| formula | space group | theory | enthalpy of mixing ΔH_mix from the R3 end members Rb3SbF6 and Cs3SbF6 [meV/atom] |
|---|---|---|---|
| CsRb2SbF6 | R3 | PBEsol+D3 | -0.123 |